Computed values

compound, space group, system, functional, remark, calculated energy band gap [eV], lab value
InCuSTe, I212121, -, HSE, -, 0.80, -
ZnMgO2, P-4m2, uniaxial strain ε = +2% along [001], WC, -, 1.88, "Mg0.5Zn0.5O (alloy): band gap 4.5 eV (film, metastable solid solution)"
ZnCo2HfGe2, P-3m1, -, vdW-DF2, -, 0.00, -
Zn3Se2Te, I-4m2, -, LDA, -, 0.86, -
Au2Ni4MnMgN2, I4/mmm, "(100) biaxial strain, ε = -2%", r²SCAN, not the ground state, 0.00, -
Cd2YSbO6, R3, with the lattice vectors of YCd2AsO6, DD-RSH-CAM, -, 5.37, -
Ga2Pd2ScLa, P-3m1, -, PBEsol+DMFT, -, 0.00, -
Ag2N2C2SO, Pm, -, DD-r2SCANH, -, 4.18, -
Al6P5As, P-4m2, with the lattice vectors of Ga6P5As, HSE, -, 2.12, -
Al3MgBa, F222, -, HSEsol, -, 0.00, -
ZnGeO3, Amm2, -, HSE, -, 3.35, -
YScAg3, Cmcm, -, LDA, -, 0.00, -
3R-WS2, -, sheared by +6.75% between the [11-20] and [0001] axes, HSE06+D3, -, 1.69, "unstrained WS2 (3R, R3m): optical gap 2.07 eV"
double perovskite NbAlSr2O6, -, -, HSE, -, 4.61, -
PtSrSe6, P-1, -, HSEsol, -, 1.07, -
La2MgSiO6, C2/m, -, r²SCAN, -, 4.24, -
ScBaGeF, P4/nmm, with the lattice vectors of BaAlGeF, LDA, -, 0.00, -
MgSnO3, C2/m, -, LDA, -, 2.10, "MgSnO3 (phase not stated): optical gap 3.38 eV (film, direct allowed, spray-deposited from 1:1 Mg:Sn solution, annealed at 500 C, Tauc plot)"
PtNiMnSc, F-43m, -, MS2, -, 0.00, -
CaGa2As2O7, R32, -, evGW0@r2SCAN, -, 6.56, -
Zn3ScY2, P4/mmm, -, r²SCAN, -, 0.00, -
CdAg2GeS2Te2, C2, -, HSE, -, 1.06, -
Al3Pt4La, R-3m, "(11-20) biaxial strain, ε = +1.5%", HSE, -, 0.00, -
SnCdNaCsS4, I-4, -, r²SCAN, -, 2.35, -